Calculated properties

Cu$_2$Ag$_7$ (P-3m1) by HISS -> calculated band gap 0.00 eV
Cs$_2$SCl$_4$Br$_2$ (I4/mmm) by PET-OMat-S (machine-learned potential) -> volume per atom 34.1 Å^3/atom